Computed values

According to r2SCAN+rVV10, one H2O molecule in amorphous ZrSiO4 network (lowest-energy interstitial site of one cell, centre 2.39 Å from the nearest pristine host atom, shortest contact with the host H···O 2.00 Å, static configuration) (remark: a learned potential made the glass; bonds of the glass change; for the intact gas, which may also react with the glass) has a 7th largest harmonic wavenumber of the guest species with the host immobilized of 310 cm-1, a 8th largest harmonic wavenumber of the guest species with the host immobilized of 210 cm-1 and a 9th largest harmonic wavenumber of the guest species with the host immobilized of 130 cm-1.

According to r2SCAN+rVV10, one triplet O2 molecule in amorphous TiSi2O6 network (most stable site in a single supercell, center 3.09 Å from the nearest unperturbed host atom, shortest guest–host distance d(O–O) = 3.04 Å, static) (remark: a learned potential made the glass; the search can miss sites where the gas takes an electron or reacts) has a harmonic vibrational frequency of the guest's highest mode with the glass atoms frozen of 1630 cm-1, a harmonic wavenumber ν̃ of the 2nd highest guest mode in a rigid glass matrix of 100 cm-1, a 3rd highest harmonic frequency from the guest-only partial Hessian of 90 cm-1, a 4th largest harmonic wavenumber of the guest species with the host immobilized of 70 cm-1, a 5th largest harmonic wavenumber of the guest species with the host immobilized of 60 cm-1 and a 6th largest harmonic wavenumber of the guest species with the host immobilized of 40 cm-1.

At the r2SCAN+rVV10 level, one triplet O2 molecule in amorphous Na2Si2O5 network (lowest-energy interstitial site of one cell, centre 2.54 Å from the nearest pristine host atom, shortest contact with the host O···Na 2.42 Å, static configuration) (remark: a learned potential made the glass; the search can miss sites where the gas takes an electron or reacts) shows a harmonic vibrational frequency of the guest's highest mode with the glass atoms frozen of 1570 cm-1, a harmonic wavenumber ν̃ of the 2nd highest guest mode in a rigid glass matrix of 200 cm-1, a 3rd highest harmonic frequency from the guest-only partial Hessian of 170 cm-1, a 4th largest harmonic wavenumber of the guest species with the host immobilized of 110 cm-1, a 5th largest harmonic wavenumber of the guest species with the host immobilized of 90 cm-1 and a 6th largest harmonic wavenumber of the guest species with the host immobilized of 70 cm-1.

According to r2SCAN+rVV10, one H2 molecule in amorphous GeO2 network (lowest-energy interstitial site of one cell, centre 2.91 Å from the nearest pristine host atom, shortest contact with the host H···O 2.69 Å, static configuration) (remark: a learned potential made the glass) has a harmonic vibrational frequency of the guest's highest mode with the glass atoms frozen of 4340 cm-1, a harmonic wavenumber ν̃ of the 2nd highest guest mode in a rigid glass matrix of 400 cm-1, a 3rd highest harmonic frequency from the guest-only partial Hessian of 260 cm-1, a 4th largest harmonic wavenumber of the guest species with the host immobilized of 200 cm-1 and a 5th largest harmonic wavenumber of the guest species with the host immobilized of 150 cm-1.